| Formula | Space group | System | Theory | Remark | Result |
|---|---|---|---|---|---|
| ZrCr2Nb2N5 | Imm2 | - | GGA-PBE | not the ground state | density of states within about 0.2 eV of the Fermi level 0.419 states/eV per atom; spin polarisation near the Fermi level 5.96 % |
| Li2NbBiSe6 | R-3 | - | r²SCAN | - | density of states within about 0.2 eV of the Fermi level 0.616 states/eV per atom |
| LaScMn2O6 | P-3m1 | on the lattice of LuScMn2O6 | GGA-PBEsol | - | density of states within about 0.2 eV of the Fermi level 0.131 states/eV per atom; spin polarisation near the Fermi level -25.47 %; largest spin moment on one atom 3.448 μB |
| dicobalt silicide | P63/mmc | - | GGA-PBEsol | - | density of states within about 0.2 eV of the Fermi level 0.939 states/eV per atom |
| TiIrO4 | Cmmm | shear strain of +5.4% between the [010] and [100] directions | GGA-PBE | - | density of states within about 0.2 eV of the Fermi level 0.398 states/eV per atom; energy relative to the unstrained cell 3.604 meV/atom; shear stress 1.974 GPa |
| RuNiGeSi | Pm | constrained to the CoNiGeSi lattice | GGA-PBE | doubtful | density of states within about 0.2 eV of the Fermi level 0.255 states/eV per atom |
| SrMgTa2N4 | I-4m2 | - | GGA-PBE | - | density of states within about 0.2 eV of the Fermi level 0.350 states/eV per atom |
| WNb3 | R-3m | on the lattice of WMo3 | r²SCAN+rVV10 | - | density of states within about 0.2 eV of the Fermi level 0.945 states/eV per atom; mean Fermi velocity 6.470 10⁵ m/s |